First-principles data

At the DFT (r2SCAN) level, NaPd$_4$Zn$_8$ (space group I4/mmm) shows a bulk modulus B$_0$ of 97 GPa.